B20 cobalt monosilicide in P2₁3; rev-vdW-DF2; volume 10.8 Å³ per atom